At the r2SCAN-D4//ωB97X-D3(BJ) level, the gas-phase dissociative electron attachment e⁻ + SbH2(SiMe3) → SbH(SiMe3) + H⁻ (remark: not checked against measurements) shows an E<sub>th</sub> (thermochemical, 0 K) of 2.04 eV.

According to r2SCAN on HSE06 geometries, a substitutional chlorine dopant in diamond (carbon) (charge -2, spin 1/2, about Cs symmetry, nucleus: C with 3 C at 1.48 to 1.49 Å and 1 Cl at 2.06 Å, with the most spin) (remark: in a test radical the isotropic part was over 25% off the all-electron value) has an isotropic HFCC for ¹³C of 212 MHz and a dipolar ¹³C hyperfine coupling constant T (A∥ = a<sub>iso</sub> + 2T) of 63.4 MHz.

According to r2SCAN on r2SCAN+rVV10 geometries, a Si atom (in a molecule with no bond to the surface; bonded to 3 C and Cl) of intact adsorbed SiMe3Cl on a-SiO<sub>2</sub> with OH coverage of 4.1 nm⁻² (coverage = 0.69/nm2) (remark: one small patch, and a learned potential made the glass; the surface is metastable, as it has a lower form) has a ground-state QTAIM charge of Si of 2.78 e, a Bader atomic charge q(Si) in the core-hole final state, hole charge counted of 1.85 e and an adsorbate's uptake of Bader electrons in response to core ionisation (overstates the charge transfer) of 0.06.

According to r2SCAN+rVV10, a freestanding (0001)-oriented film of wurtzite AlN (P63mc, 6 cation layers thick) (adsorption of NH<sub>2</sub>⁻ at the positive polar face and H⁺ at the opposite face, each at an areal density of 3 per 33 Å², 2×2 cell) (remark: not checked against measurements) has an average cation Bader charge in cation layer 1 (counted from the positive polar surface) of 2.41 e, an average cation Bader charge in cation layer 2 (counted from the positive polar surface) of 2.41 e, an average cation Bader charge in cation layer 3 (counted from the positive polar surface) of 2.41 e, an average cation Bader charge in cation layer 4 (counted from the positive polar surface) of 2.41 e, an average cation Bader charge in cation layer 5 (counted from the positive polar surface) of 2.41 e and an average cation Bader charge in cation layer 6 (counted from the positive polar surface) of 2.41 e.

At the ωB97M(2)//PBE0-D3(BJ) level, the gas-phase reaction BiH2(NEtMe) → BiH + HNEtMe (remark: not checked against measurements; spin-orbit coupling is treated only roughly) shows a ΔH_298K for the reaction of -18.0 kJ mol⁻¹.

At the RPBE//r2SCAN+rVV10 level, dichlorobis(cyclopentadienyl)hafnium adsorbed on clean Mo(110) surface (supercell area of 1.12 nm²) (remark: not checked against measurements) shows an E<sub>ads</sub> of the molecule (negative = bound) of 0.17 eV.

According to r2SCAN+rVV10, the band of the rock of SiH3 bonded to Ge (4 modes per cell) at the reacting site after the step Si2H6(g) → SiH3* + SiH3* (at the two atoms of one dimer (bare Ge and bare Ge)) on Ge(001)-(2×1) surface terminated with hydrogen except at the reaction site (simulation cell of 2.6 nm²) (remark: the product may have lower forms) has an ω<sub>harm</sub> (lowest mode of the band) of 495 cm⁻¹ and a harmonic frequency ω of the band's highest-frequency mode of 511 cm⁻¹.

According to r2SCAN with half a core hole, an O atom (neighbours Ga at 1.82 Å (which has 5 O), Zn at 1.87 Å (4 O), Zn at 1.95 Å (5 O)) in amorphous phase of In-Ga-Zn-O with 2:1:2 cation stoichiometry (pristine, quenched model 2, 1 eV broadening, energies calibrated against the measured ZnO peak) (remark: such values missed their lab check; a learned potential made the glass) has a leading-edge position of the O K-edge XAS at σ<sub>abs</sub> = 0.25 Mb of 531.99 eV, a center of mass of the O K-edge XAS spectrum between 528 and 548 eV of 539.05 eV, an oxygen K-edge absorption peak energy (1st of 4 peaks) of 534.6 eV, an O K-edge NEXAFS peak energy (2nd peak out of 4) of 537.0 eV, an O K-edge absorption peak energy (3rd of 4 peaks) of 540.9 eV and a X-ray absorption peak energy E<sub>p</sub> (O K edge, 4th of 4 peaks) of 544.4 eV.

At the scalar-relativistic PBE0 level, the Mo–Ru pair (neutral atoms, isolated) (lowest-lying state found, classical elastic scattering, repulsive part of the interaction, vs. relative kinetic energy) (remark: not checked against measurements) shows an elastic momentum-transfer cross section Q<sub>m</sub> at 100 eV of 4.38 Å², an elastic momentum-transfer cross section Q<sub>m</sub> at 300 eV of 2.97 Å², an elastic momentum-transfer cross section Q<sub>m</sub> at 1000 eV of 1.76 Å² and an elastic momentum-transfer cross section Q<sub>m</sub> at 3000 eV of 0.942 Å².

According to RPBE, a regular In-O bond near the interface of amorphous Al2O3 on amorphous In3GaZn2O8 (1.7 Å into the amorphous In3GaZn2O8 from interface 1, total charge 0, reaction: among the atoms of In-O + HF, a step that breaks In-O, Zn-O, O-Al and O-H and forms Ga-F, In-O, In-O and O-H) (remark: one path at one site in one model; not checked against measurements) has a ΔE<sub>rxn</sub> of -0.67 eV.

According to B2GP-PLYP-D3(BJ)//ωB97X-D3(BJ), electron-impact cracking of AgCl(CO) gas to AgCl⁺ + CO + 2e⁻ (remark: not checked against measurements) has an E<sub>th</sub> (thermochemical, 0 K) of 11.03 eV.

At the r2SCAN with HSE06 band edges level, Ga on Al's site in InAl7N8 (space group Cm) (an ordered alloy, on the 2a site with 4 N neighbours at a mean 1.91 Å, with the pure elements as reservoirs) (remark: not checked against measurements) shows a defect formation energy with E<sub>F</sub> halfway between the VBM and CBM of 1.90 eV and a most stable charge state with the Fermi level at midgap of 0.00 e.

According to optB88-vdW//rev-vdW-DF2, the reaction Ru(Cp)* + O* → Ru(cyclo[CCHCHCHCH])* + OH* on Ru(0001) (remark: the same calculation in rev-vdW-DF2 missed its lab check) has an E<sub>TS</sub> − E<sub>IS</sub>, with the reactants adsorbed separately as the initial state of 1.93 eV.

According to r2SCAN+rVV10, HfO<sub>2</sub> with tungsten on 6.25% of its cation sites and charge-compensating vacancies on 3.12% of its cation sites, in the polar orthorhombic Pca2_1 phase (fully relaxed (zero stress), one Hf<sub>29</sub>W<sub>2</sub>O<sub>64</sub> SQS realization, single ferroelectric domain, Voigt axes 1 ∥ long lattice vector and 3 ∥ P counted from fluorite) (remark: not checked against measurements) has an e<sub>33</sub> of -1.59 C/m², an e<sub>31</sub> of -2.19 C/m², an e<sub>32</sub> of -1.62 C/m², an e<sub>15</sub> of -0.31 C/m² and an e<sub>24</sub> of 0.51 C/m².

According to r2SCAN+rVV10, a short-circuited TiN(111)/Hf<sub>0.5</sub>Zr<sub>0.5</sub>O<sub>2</sub>(100)/TiN(111) heterostructure with Ti-terminated TiN and with Hf<sub>0.5</sub>Zr<sub>0.5</sub>O<sub>2</sub> in the tetragonal P42/nmc phase (8 cation planes thick, ordered alloy, clamped to the polar phase's lattice, pseudocubic indices, fourfold axis in the plane along the polar phase's long axis, rock-salt TiN strained to fit the film, abrupt single-domain model) (remark: not checked against measurements; the reference film became distorted at an interface) has an E(capacitor) − E(same capacitor, polar film) of 30 meV per formula unit and a part of the energy relative to the polar capacitor that comes from the two interfaces and the field of -0.32 J/m².

According to DD-RSH-CAM, P on Ti's site in cubic SrTiO3 (space group Pm-3m) (remark: a further charge may be stable; this method missed its lab check) has a highest thermodynamically stable charge state of 1 e and a lowest value of q among the stable charge states of -1 e.

According to scalar-relativistic LDA, an isolated pair of neutral Cu and Cs atoms (lowest electronic state found, spin-unrestricted) (remark: unlike r2SCAN's) has a N↑ − N↓ at 0.6 Å separation of 2.

At the r²SCAN level, an O atom (bonded to 4 Zn at 1.94 to 1.97 Å) in amorphous In-Zn oxide (In:Zn = 1:1) (defect-free, quenched sample 1) (remark: such values missed their lab check; a learned potential made the glass) shows a NQCC C_Q for ¹⁷O of 1.97 MHz and a quadrupolar asymmetry parameter η<sub>Q</sub> of 0.68.

According to rev-vdW-DF2 on r2SCAN+rVV10 geometries, one H2 molecule in vitreous Al<sub>3</sub>O<sub>3</sub>N (lowest-energy interstitial site of one cell, centre 2.21 Å from the nearest pristine host atom, shortest contact with the host H···Al 2.21 Å) (remark: not checked against measurements; a learned potential made the glass; for the intact gas, which may also react with the glass) has a solution energy (relative to the free gas, negative if bound) of 0.45 eV.

According to PBEsol + Landauer transport, the Σ11 (113)[1-10] symmetric tilt grain boundary in CsCl-type NiAl (remark: the same calculation in r2SCAN missed its lab check on pure metals' clean boundaries) has a specific resistance of 0.446 fΩ m², an electron reflection coefficient R (mean) of 31.3 % and an area-normalised Landauer conductance, G/A of 0.7018 ×10¹⁵ S/m².

According to LDA, Hf<sub>0.5</sub>Zr<sub>0.5</sub>O<sub>2</sub>, polar orthorhombic phase (Pca21) (film orientation (101), biaxial strain +1%, alloy model: one Hf<sub>16</sub>Zr<sub>16</sub>O<sub>64</sub> SQS, domain state: single, tensor axes: 1 = long axis, 3 = P direction from the fluorite reference) (remark: not checked against measurements) has an effective d<sub>33</sub> of a film clamped by its substrate, along the film normal of -2.61 pm/V.

According to r2SCAN + spin-orbit coupling, YIrSn (space group Pnma) (r2SCAN structure, axes b < a < c) has an areal ballistic conductance for transport normal to the (111) plane of 0.417 ×10¹⁵ S/m².

According to RPBE on rescaled r2SCAN geometries, an interstitial nitrogen atom in purple gold (space group Fm-3m) (in equilibrium with NH<sub>3</sub> and H<sub>2</sub> at 1 bar each, compound phases excluded) (remark: not checked against measurements) has a log10 of the nitrogen solubility (atoms per host atom) at 100 °C of -27.4, a log10 of the nitrogen solubility (atoms per host atom) at 400 °C of -14.1 and a log10 of the nitrogen solubility (atoms per host atom) at 800 °C of -7.8.

At the transition-state theory on r2SCAN+rVV10 level, the reaction Si-O + H2O → Si-OH + H-O of one molecule with one Si-O bond in amorphous SiO2 with one OH group to six Si (modelled as Si36O75H6) (at one 1.63 Å bond picked for a low transition state, with the attacked Si bonded to 4 O, and the leaving O to 2 Si at an angle of 138° to the bond) (remark: not checked against measurements; the glass is a bond-switching model; no tunnelling or back reaction) shows a log10 prefactor (s⁻¹, incl. ZPE term, 900 °C) of 11.7.